Calculated properties

α-cristobalite SiO2(101) with a single-silanol density of 4.9 nm⁻², reaction O-SiH2(OH)* + H2O → O-SiH(OH)2* + H2 (co-reactant's ligand exchange; following O-H* + SiH2(NEt2)2 → O-SiH2(NEt2)* + HNEt2 and then O-SiH2(NEt2)* + H2O → O-SiH2(OH)* + HNEt2; the grafted Si is bonded to one O of the surface), periodic cell with a 1.63 nm² cross section | HSE06-D3(BJ)//r2SCAN+rVV10 | E_LUMO − E_vac of the slab after reaction, with any gaseous byproduct removed: -1.31 eV
Ge(111) with a monolayer of H (one on each outermost Ge atom), etch step (*Ge)SiHCl2 + HCl(g) → *GeH + SiHCl3(g) (HCl breaking the last Si-Ge back bond), periodic slab with a lateral area of 1.25 nm² | HSE06-D3(BJ)//r2SCAN+rVV10 (remark: its k-points omit Γ, so the gap may be too wide) | vacuum-referenced energy of the slab's lowest unoccupied state after reaction and desorption of any volatile product: -3.05 eV